compound & case & method & remark & result \\
\hline
V_O containing one H in amorphous In_5Ga_1Zn_3O_x & mean over 4 sites with 2×In + 2×Zn around each & HSE06 & a learned potential made the glass; not checked against measurements; in r2SCAN it would probably ionise first at some sites & lowest elementary-step migration energy of metal-bound H to another metal, charge +1 1.38 eV; smallest single-jump barrier for metal-bonded H to form a hydroxyl group, charge state +1 1.48 eV \\
interstitial H in amorphous In-Ga oxide (In:Ga = 2:1) & mean over sites & r2SCAN & a learned potential made the glass; not checked against measurements & lowest barrier for a single proton hop to another O in the +1 charge state 0.70 eV \\
interstitial H in amorphous In-Zn oxide (In:Zn = 5:1) & mean over 13 sites with 2 In around the site & HSE06 & a learned potential made the glass; not checked against measurements; in r2SCAN it would probably ionise first at some sites; a larger cell would probably lower r2SCAN's barrier at some sites & lowest elementary-step migration energy of metal-bound H to another metal, charge -1 0.86 eV \\
an O vacancy in amorphous InGaZnO4 & mean over 3 sites with 1 In + 3 Zn around the O site & HSE06 & a learned potential made the glass; not checked against measurements & lowest single-hop vacancy migration barrier, charge +2 0.89 eV \\